DFT results

When LaSH in P-6m2 (at 6 GPa) is calculated with GW (G0W0 from HSE06), the calculated band gap is 3.33 eV.

We ran DFT-PBEsol on Pt5PdCo6 in Immm (+2.4% biaxial strain in the (001) plane) and found that its unit cell dimension a is 3.842 Å, its lattice parameter b is 7.509 Å, its length of lattice vector c is 10.96 Å, its mass density is 15.07 g cm⁻³, its mean NN distance is 2.615 Å and its d_min(Pd–first shell) is 2.624 Å.

When trigonal HfVS2Se2 in P-3m1, #164 is calculated with rVV10, the magnetization M is 0.17 μB/atom.

We ran hybrid DFT (HSE06) on tetragonal cerium disilicide in I41/amd, #141 (on the lattice of PuSi2) and found that its calculated band gap is 0.00 eV. Experimentally, unstrained CeSi2 (ThSi2 type, I41/amd) has a band gap of 0 eV (a metal, no gap).

We ran PET-OMat-S (machine-learned potential) on monoclinic BaPt2BiSb in P21/m, #11 and found that its Voigt–Reuss–Hill shear modulus is 23.32 GPa, its Hill Young's modulus E_H is 63.62 GPa, its ν (Hill average) is 0.364, its aggregate compressional wave velocity V_P is 3.146 km/s, its S-wave velocity of the polycrystalline material is 1.455 km/s and its Debye characteristic temperature from elastic data is 165.0 K.

When cubic Ti3Sn in Pm-3m, #221 is calculated with LDA (VWN) (remark: doubtful), the ⟨v_F⟩ is 1.953 10⁵ m/s.

When trigonal SrCuO6I in P-31c, #163 (-2% biaxial strain in the (0001) plane) is calculated with DFT-PBEsol, the mean atomic volume is 13.4 A^3/atom.

We ran DFT (r2SCAN) on V4TiC5 in R-3m and found that its mean atomic volume is 9.1 A^3/atom.

We ran hybrid DFT (HSE06) on K4AuCuAsP in Cm (at 2 GPa) and found that its mean atomic volume is 26.3 A^3/atom.

We ran GW (G0W0 from HSE06) on orthorhombic Ge2H6O2S in Cmcm, #63 (-2.25% uniaxial strain along [010]) and found that its calculated band gap is 5.66 eV.

When trigonal TaPtSe4 in P-3m1, #164 is calculated with RPA@r2SCAN, the formation energy per atom is -0.62 eV atom⁻¹.

We ran DFT (r2SCAN) on orthorhombic AgCNSe in Pnnm, #58 and found that its formation energy per atom is 0.27 eV atom⁻¹.

When rhombohedral SrCd2Au2Al2 in R-3m, #166 is calculated with DFT-PBEsol, the mean atomic volume is 21.8 A^3/atom.

When rhombohedral CdInSbS in R3m, #160 is calculated with BLYP, the formation energy per atom is -0.45 eV atom⁻¹.

When tetragonal P2O2Se in I4/mmm, #139 is calculated with RPA@r2SCAN, the formation energy per atom is -0.17 eV atom⁻¹.

We ran vdW-DF on tetragonal Fe3N2 in I4/mmm, #139 (spins ferromagnetic) (remark: doubtful: it includes the strain energy of another functional's geometry) and found that its formation energy per atom is -0.06 eV atom⁻¹.